Calculated properties

compound & symmetry & functional & result \\
\hline
WN & C2/m & LAK & computed electronic band gap 0.00 eV \\
WZrSTe₃ & No. 156 & rVV10 & C44 15.31 GPa; VRH Poisson's ratio 0.263 \\